α-cristobalite SiO2(101) with 4.9 single silanols per nm², band of the antisymmetric C-H stretch of CH3 bonded to O (6 modes per cell) at the reacting site before the step O-Hf(OMe)3* + H2S → O-Hf(OMe)2(SH)* + MeOH (earlier: Hf(OMe)4 monomer binds at O-H and loses OMe as MeOH), 1.6 nm² cell / rev-vdW-DF2 (remark: such values missed their lab check in r2SCAN+rVV10) / intensity-weighted mean harmonic frequency: 2975 cm-1
β-Si3N4(0001) with 6.0 NH2 and 6.0 NH per nm², band of the rock of NH2 bonded to Si (one mode per cell) at the reacting site before the step N-H* + N-HfCl3* → (N)2HfCl2* + HCl (earlier: HfCl4 binds at N-H and loses Cl as HCl), 1.5 nm² cell / PBEsol (remark: such values missed their lab check in r2SCAN+rVV10; less sure, as it couples to atoms that were held) / band position (harmonic approximation): 796 cm-1
bare Mo(110), band of the Mo-C stretch of C bonded to three Mo, O and W (mixed with the skeletal bend at C bonded to O and W; skeletal bend at W bonded to five C and four Mo; the higher in wavenumber of 2 such; one mode per cell) at the reacting site after the step W(CO)6 → W(CO)5* + CO*, 1.1 nm² cell / rev-vdW-DF2 (remark: such values missed their lab check in r2SCAN+rVV10; the product may have lower forms) / band position (harmonic approximation): 444 cm-1